Simulation summary

At the SCAN+rVV10 level, Fe$_{6}$Co$_{4}$NiPd (C2/m, no. 12) shows a magnetic moment per atom of 2.16 μB/atom.
At the optB88-vdW level, LuCo$_{2}$ (I4$_{1}$/amd, no. 141) shows a magnetic moment per atom of 0.52 μB/atom.
At the optB86b-vdW+SOC level, paramontroseite VO2 (Pnma) (-1.2% biaxial strain in the (010) plane) shows a magnetic moment per atom of 0.33 μB/atom.
At the HSE03 level, TiAg (Pmma, no. 51) (+2.4% biaxial (010) strain at constant perpendicular cell length) shows a magnetic moment per atom of 0.78 μB/atom.